| compound | space group | system | theory | remark | substitution energy [eV] |
|---|---|---|---|---|---|
| Sr2CdO3 | Imm2 | substitutional Ga impurity at the Cd site (GaCd), site fraction 1/5 | SOGGA | doubtful: it includes the strain energy of another functional's geometry | -0.88 |